{"compound": "H scission step AlH2(N(CH3)3)* → AlH(N(CH3)3)* + H* on the Al/Ru termination of RuAl(110)", "method": "harmonic transition-state theory on rev-vdW-DF2", "remark": "this method missed its lab check on barriers", "log10 k_fwd (s⁻¹) at 200 °C": 13.0, "log10 k_fwd (s⁻¹) at 300 °C": 13.1, "log10 k_fwd (s⁻¹) at 400 °C": 13.1, "300 °C reverse rate constant per site at unit coverages, log10(k/s⁻¹)": 12.6}
{"compound": "(chd)Ir* -> Ir* + chd* on iridium(100)", "system": "chd: 1,3-cyclohexadiene", "method": "harmonic transition-state theory on RPBE//rev-vdW-DF2", "remark": "the barrier may be too low, as DFT didn't follow the whole path; the saddle is mainly another motion than the bond's breaking", "log10 k_fwd (s⁻¹) at 200 °C": -4.5, "log10 k_fwd (s⁻¹) at 300 °C": -1.6, "log10 k_fwd (s⁻¹) at 400 °C": 0.5, "300 °C reverse rate constant per site at unit coverages, log10(k/s⁻¹)": 3.7}
{"compound": "HCOOH* → COOH* + H* on Mo(110) already carrying 6.2 × 10¹⁴ O adatoms/cm²", "system": "surface cell area 1.12 nm²", "method": "harmonic transition-state theory on r2SCAN+rVV10//rev-vdW-DF2", "remark": "the same calculation in rev-vdW-DF2 missed its lab check on clean surfaces' barriers; the barrier may be too high, as the path starts above the reactants' lowest state; the layer rearranges into a higher form than its reference, and a lower one may exist", "log10 k_fwd (s⁻¹) at 200 °C": 9.4, "log10 k_fwd (s⁻¹) at 300 °C": 10.1, "log10 k_fwd (s⁻¹) at 400 °C": 10.6}
{"compound": "MoF5* + H* -> MoF4* + HF* step on the Si-terminated Mo5Si3(110) slab", "method": "harmonic transition-state theory on r2SCAN+rVV10//rev-vdW-DF2", "remark": "the same calculation in rev-vdW-DF2 missed its lab check on barriers; a much lower path may exist", "log10 of the forward rate constant in s⁻¹ at 200 °C, per site at unit coverages": -13.5, "log10 of the forward rate constant in s⁻¹ at 300 °C, per site at unit coverages": -8.8, "log10 of the forward rate constant in s⁻¹ at 400 °C, per site at unit coverages": -5.5, "300 °C reverse rate constant per site at unit coverages, log10(k/s⁻¹)": 2.9}